DFT results

reaction cyclo[CH2CH2CH2CHCHCH]* → chd* + H* on Mo/Si-terminated tetragonal MoSi2(110), chd: 1,3-cyclohexadiene by RPBE//rev-vdW-DF2 => activation barrier relative to the adsorbed reactant 0.57 eV
bilayer of GaSe-type GaInS2 (S-Ga-In-S from the bottom) on PtSe2 sliding from AbC AccA to AbC BaaB stacking, bottom-up stacking notation, uppercase anions, strained into a commensurate 1×1 cell by rev-vdW-DF2 (remark: not checked against measurements; sensitive to the choice of valence shells) => interlayer binding energy (in AbC BaaB stacking) 17.40 meV/Å², E_barrier for interlayer sliding out of AbC BaaB stacking 20.58 meV per unit cell, sliding barrier per area (out of AbC BaaB stacking) 1.715 meV/Å², interlayer sliding barrier for sliding away from AbC AccA stacking 18.48 meV per unit cell, peak interlayer shear stress (out of AbC BaaB stacking) 389 MPa
F-doped amorphous Ga-Zn-O (one F_O, Ga:Zn = 5:1) by r²SCAN (remark: a learned potential made the glass; not checked against measurements) => standard deviation over sites of the Fermi level, counted upwards from the conduction band minimum, at which the ion takes two electrons and parts into a neutral O vacancy and a distant ion (charge +1) 0.30 eV
amorphous GaZnO_x (Ga/Zn = 1/1), Ga atom (with a share of the trapped electrons; neighbours O at 1.85, 1.97 and 2.00 Å; nearest metal Zn at 2.40 Å; 1.68 Å from the defect) at an O vacancy (charge 0; the missing O was bonded to 2 Ga and 1 Zn; nearest metals Zn at 1.4 Å, Ga at 1.7 Å, Ga at 3.0 Å, Ga at 3.1 Å and Ga at 3.4 Å) by r²SCAN (remark: a learned potential made the glass) => excess s-electron population in the atomic sphere over that of the same atom in the absence of the defect 0.14
ZrSiO4 [I41/amd], N on O's site, net spin 1 μB at charge 0 and 0 μB at charge -1 by HSE06 (remark: such values missed their lab check) => Franck–Condon shift d_FC in charge state 0, from the geometry of charge state -1 1.25 eV, mean number of phonons emitted (Huang–Rhys factor) on relaxing in charge state 0 from the charge -1 geometry 26, 1D effective phonon energy ħΩ, charge 0, 0/-1 CCD 42 meV, Franck–Condon shift d_FC in charge state -1, from the geometry of charge state 0 1.24 eV, mean number of phonons emitted (Huang–Rhys factor) on relaxing in charge state -1 from the charge 0 geometry 24, 1D effective phonon energy ħΩ, charge -1, 0/-1 CCD 45 meV
pyridine adsorbed on Ge(110), with one H on each top Ge atom, coverage 0.74 per nm², intact by rev-vdW-DF2//r2SCAN+rVV10 (remark: not checked against measurements) => adsorption energy (negative if bound) -0.34 eV
surface reaction CHCCC(ads) → CCCC(ads) + H(ads) on ScSi(010) with mixed Sc/Si termination (c < a < b) by r2SCAN+rVV10//rev-vdW-DF2 (remark: not checked against measurements) => ΔE of reaction with adsorbates at infinite separation 0.07 eV
SiC [F-43m], W on Si's site at the C core of the 90° Shockley partial, Burgers vector 1/6⟨112⟩, line along ⟨110⟩, glide plane (111), core structure: glide set, with the double-period reconstruction, one defect per 12.3 Å of line by r²SCAN => W nearest-neighbour distance at the dislocation core (q = 0) 1.83 Å, Löwdin atomic charge of W at the dislocation core (defect charge state 0) 1.16 e, distance r from the core center, most stable site, charge state 0 0.6 Å, ΔV/V (Voronoi) of its most favorable site in the clean core (q = 0) 5.1 %
the reaction AlH3(N(CH3)3)* → AlH3* + N(CH3)3* on Ir(111) precovered with 2.5 Me-amd per nm², 1.61 nm² cell, Me-amd: N,N'-dimethylacetamidinate by harmonic transition-state theory on rev-vdW-DF2 (remark: this method missed its lab check on clean surfaces' barriers; it may split as it lands; the barrier may be too high, as the path starts above the reactants' lowest state; may be too fast, as any rise to the separated fragments isn't counted) => log10(k_f/s⁻¹) at 200 °C -1.7, log10(k_f/s⁻¹) at 300 °C 0.9, log10(k_f/s⁻¹) at 400 °C 2.8
monoclinic HfO₂ [P2₁/c, #14], tantalum–aluminum complex (Ta_Hf–Al_Hf), most stable geometry for each charge state by DD-r2SCAN (remark: its two charges lie on unlike sites or axes; not checked against measurements) => acceptor ionization energy (0/-1) 5.30 eV, shift per unit pressure of the (0/-1) defect level measured from the valence band edge, E_T − E_V 23 meV/GPa, linear pressure coefficient of E_CBM − ε(0/-1) -15 meV/GPa
(Ga, Y) co-doped layered hexagonal AlN with 4.17% Ga and 4.17% Y on the cation sites, layers held flat, zero pressure, one Al₄₄Ga₂Y₂N₄₈ SQS by HSE06 on r2SCAN+rVV10 geometries (remark: not checked against measurements) => ΔE relative to wurtzite 231.9 meV per formula unit
GaAl3P4 [P-43m], interstitial N, an ordered alloy by DD-RSH-CAM (remark: a lower state may be missing; this method missed its lab check) => (+1/0) defect level above the top of the valence band 0.47 eV, donor ionization energy (+1/0) 1.98 eV, acceptor ionization energy (0/-1) 1.60 eV, (0/-1) defect level below the bottom of the conduction band 0.85 eV